B2GP-PLYP-D3(BJ)//ωB97X-D3(BJ) run on dissociative electron ionisation of an isolated PtCl2(CO) molecule into PtCl2⁺, neutral CO and 2 outgoing electrons (remark: not checked against measurements) finished: thermodynamic energy threshold E_thr at 0 K = 12.23 eV
r²SCAN run on amorphous InGaZnO4, In atom (neighbours O at 2.04, 2.13, 2.19, 2.20 and 2.24 Å; nearest metal Ga at 3.13 Å; 2.39 Å from the defect) at an O vacancy (charge +1; the missing O was bonded to 1 In, 1 Ga and 2 Zn; nearest metals Ga at 1.9 Å, Zn at 2.3 Å, In at 2.4 Å, Zn at 2.4 Å and In at 3.6 Å) (remark: not checked against measurements; a learned potential made the glass; it may ionize in a larger cell; this method's Ga and In couplings were 30 to 70% too small in two measured radicals; the isotropic part lacks core polarization; this form is never the stable one in HSE06) finished: A_iso(¹¹⁵In) = 175 MHz, principal hyperfine parameter Aii of ¹¹⁵In (smallest in magnitude) = 169 MHz, principal value of A(¹¹⁵In) with the second-largest magnitude = 170 MHz, ¹¹⁵In hyperfine interaction along the principal axis of strongest coupling = 187 MHz
PBEsol on r2SCAN geometries run on ZnO (P63mc), I1 stacking fault on (0001), under 2% tensile biaxial strain in the plane finished: −eΔφ across the fault, going toward the cation face (φ = electrostatic potential) = -0.116 eV
transition-state theory on r2SCAN+rVV10 run on glassy SiO2 of low density, one CH4 molecule, at one cell's bottleneck, in a ring of 10 Si and 10 O atoms, centred 2.07 Å from the nearest atom of the undisturbed glass, closest contact H to O 2.31 Å (remark: not checked against measurements; the glass is a bond-switching model; uncertain by an order of magnitude or more; a real film may be far more permeable) finished: decimal logarithm of the permeability P (mol m⁻¹ s⁻¹ Pa⁻¹) of that simulation cell in the dilute-gas limit at 25 °C = -31.1, decimal logarithm of the permeability P (mol m⁻¹ s⁻¹ Pa⁻¹) of that simulation cell in the dilute-gas limit at 200 °C = -25.1, decimal logarithm of the permeability P (mol m⁻¹ s⁻¹ Pa⁻¹) of that simulation cell in the dilute-gas limit at 400 °C = -22.0, decimal logarithm of the permeability P (mol m⁻¹ s⁻¹ Pa⁻¹) of that simulation cell in the dilute-gas limit at 900 °C = -18.7
r²SCAN run on cubic Sc2O3, complex of an O-site vacancy and N incorporated on the O sublattice (V_O–N_O), charge +1 finished: Q_Sc (Bader, single atom at r = 1.7 Å from the defect centre) = 1.93 e, mean Bader charge per atom for 2 Sc atoms lying 2.8 Å from the defect center = 2.04 e, Q_Sc (Bader, single atom at r = 2.9 Å from the defect centre) = 2.03 e, Q_Sc (Bader, single atom at r = 3.0 Å from the defect centre) = 2.03 e, Q_O (Bader, single atom at r = 3.0 Å from the defect centre) = -1.41 e, Q_O (Bader, single atom at r = 3.1 Å from the defect centre) = -1.41 e
ωB97M-V/SMD//B3LYP-D4 run on reaction in which H2O2 oxidizes the Si-Si bond of the silicon model cluster SiH2(OH)-SiH(SiH3)2 in water, 3 further explicit waters, etchant at 1 mol/L, multistep oxidation (remark: this method missed its lab check) finished: in vacuo electronic energy contribution to the free energy of activation at 25 °C = -14.1 kJ mol⁻¹, continuum solvation correction ΔΔG_solv to the free-energy barrier at 25 °C = 45.1 kJ mol⁻¹, zero-point energy contribution to the Gibbs free energy of activation at 25 °C = 3.3 kJ mol⁻¹, thermal enthalpy contribution to the Gibbs free energy of activation at 25 °C = -2.2 kJ mol⁻¹, -TΔS term in the Gibbs free energy barrier at 25 °C = 58.9 kJ mol⁻¹
r2SCAN+rVV10 run on clean W(110), HfCl4 adsorbed on a full inhibitor layer of 3-hexyne (bound by hexyne → C6H9* + ½ H2; 3.4 per nm²), less one molecule per cell,, 1.48 nm² cell (remark: not checked against measurements) finished: E_ads of the molecule (negative = bound) = -0.62 eV
r²SCAN run on CoSi2 (Fm-3m), (100) surface, fluorite-type structure, 15.9 Å slab, relaxed in the 1×1 cell, cut between atomic planes 1.33 Å apart, with Co outermost on one side and Si on the other, on the side cut with Co outermost, for the outermost Co atom (remark: r2SCAN probably overstates the clean faces' magnetism) finished: out-of-plane displacement Δz from the bulk site (positive outward) = -0.09 Å, lateral atomic relaxation from the bulk-truncated position = 0.00 Å, QTAIM atomic charge = -0.74 e, nearest Co–Si separation = 2.249 Å, atomic magnetic moment = 0.49 μ_B
HSE06 on r2SCAN geometries run on Si (Fd-3m), ordered substitutional alloy with Sn occupying 1/32 of the Si sites, neutral Si31Sn cell of symmetry I-43m, in tension along [111], other stresses relaxed (remark: not checked against measurements; a rough estimate, from a coarse k-mesh; earlier instabilities weren't tested) finished: theoretical tensile strength (estimated at the strain of the r2SCAN stress peak) = 21.3 GPa
r²SCAN run on β-Si3N4, Si antisite on the N site (Si_N), on the N site with 3 Si neighbours at a mean 1.74 Å, net spin 1 μB at charge 0 and 0 μB at charge -1, in a metastable form at charge 0 (remark: one charge is never the lowest (negative U); such values missed their lab check) finished: PL band width W(0 K) for electron capture by the 0 state = 0.51 eV, photoluminescence linewidth at 0 K for recombination of a valence-band hole with the defect in charge state -1 = 0.47 eV
r2SCAN+rVV10 run on wz-GaN with a cation-site In concentration of 16.7%, stress-free, one quasi-random Ga40In8N48 cell, uniform polarization reversal through the layered hexagonal structure (remark: not checked against measurements) finished: ferroelectric switching barrier = 457.7 meV per formula unit, energy of the switched state referenced to the as-built state, dopants staying on the same sites = 0.2 meV per formula unit, Ps = ΔP/2 along the c axis = 128.8 μC cm⁻²
ωB97M-V/C-PCM//B3LYP-D4 with no outer waters run on the aqueous equilibrium [Al(H2O)6]³⁺ + C3H2O4²⁻ ⇌ [Al(C3H2O4)(H2O)4]⁺ + 2 H2O, ligand, in any protonation state: malonate (remark: the same calculation in ωB97M-V/SMD missed its lab check) finished: log K for binding at 25 °C = 38.2
a collision-limit estimate on CCSD(T)//PBE0-D3(BJ) run on gas-phase reaction Nb(NtBu)(OEt)3 → Nb(NtBu)(OEt)2 + OEt (remark: not checked against measurements) finished: upper-limit estimate of log10(k∞ / s⁻¹) at T = 200 °C = -28.8, upper-limit estimate of log10(k∞ / s⁻¹) at T = 300 °C = -20.1, upper-limit estimate of log10(k∞ / s⁻¹) at T = 400 °C = -14.0
transition-state theory on HSE06-D3(BJ)//r2SCAN+rVV10 run on amorphous Ta2O5 with 4.7 OH per nm², carrying the product of O-H* + Ru(EtCp)2 → O-Ru(EtCp)* + EtCpH, H2 adsorbed, 1.27 nm² cell (remark: not checked against measurements; one patch of a glass that a learned potential made; the adsorbed molecule has a nearly broken bond; the slab has a lower form) finished: Arrhenius activation energy for molecular desorption (250 °C) = 0.44 eV, 150 °C rate constant for desorption as the intact molecule, as log10(k/s⁻¹) = 10.3, 250 °C rate constant for desorption as the intact molecule, as log10(k/s⁻¹) = 11.3, 350 °C rate constant for desorption as the intact molecule, as log10(k/s⁻¹) = 12.0, 450 °C rate constant for desorption as the intact molecule, as log10(k/s⁻¹) = 12.5
harmonic transition-state theory on optB88-vdW//rev-vdW-DF2 run on reaction MoCp(CO)2(NO)* + O* → Mo(cyclo[CCHCHCHCH])(CO)2(NO)* + OH* on Mo(110) (remark: the same calculation in rev-vdW-DF2 missed its lab check on barriers; a ligand is bound by another atom than usual; a much lower path may exist; further bonds break past the saddle) finished: log10 of the reverse rate constant in s⁻¹ at 300 °C, per site at unit coverages = -0.4
r2SCAN ΔSCF on r2SCAN+rVV10 geometries run on clean Rh(111), Cl atom (in AlCl2; bonded to Al, and to Rh of the surface) of the adsorbed product of the step AlCl3 → AlCl2* + Cl*, coverage 1.01 per nm² (remark: its lab check passed, but had no case like this; the product may have lower forms) finished: BE(Cl 2p3/2) relative to the Fermi edge with single-line experimental calibration = 198.43 eV